DFT results

- NaCl-type yttrium antimonide, on the lattice of YBi: PBE mean density of states in a window of roughly ±0.2 eV centred on EF 0.139 states/eV per atom
- iridium nickel silicide (IrNiSi2) (No. 31), -3% biaxial strain in the (001) plane: PBEsol mean density of states in a window of roughly ±0.2 eV centred on EF 0.173 states/eV per atom, strain energy per atom 28.59 meV per atom, mean biaxial stress (tension positive) -11.92 GPa
- Hf2VRu (P4/mmm): PBEsol mean density of states in a window of roughly ±0.2 eV centred on EF 1.281 states/eV per atom, average electron speed at the Fermi level 3.550 10⁵ m/s
- PtTa4C4Sn (No. 156): PBE mean density of states in a window of roughly ±0.2 eV centred on EF 0.589 states/eV per atom
- Tl-Ga-Bi compound TlGaBi2 (No. 123), +0.8% uniaxial strain along [100]: PBE mean density of states in a window of roughly ±0.2 eV centred on EF 0.471 states/eV per atom, strain energy per atom 0.184 meV per atom, axial stress under uniaxial loading (tensile positive) 0.060 GPa
- copper zinc oxide (CuZn3O4) (No. 12), -1.5% biaxial strain in the (001) plane: LDA mean density of states in a window of roughly ±0.2 eV centred on EF 0.196 states/eV per atom, spin polarisation of the electronic states near the Fermi level 0.50 %, highest spin moment of any atom 0.467 μ_B, strain energy per atom 4.569 meV per atom, mean biaxial stress (tension positive) -5.135 GPa
- niobium molybdenum arsenide (NbMoAs4) (No. 8), +1.2% uniaxial strain along [010]: PBE mean density of states in a window of roughly ±0.2 eV centred on EF 0.499 states/eV per atom, strain energy per atom 1.190 meV per atom, axial stress under uniaxial loading (tensile positive) 1.736 GPa
- titanium mercury nitride (Ti2HgN2) (No. 99): rSCAN mean density of states in a window of roughly ±0.2 eV centred on EF 0.438 states/eV per atom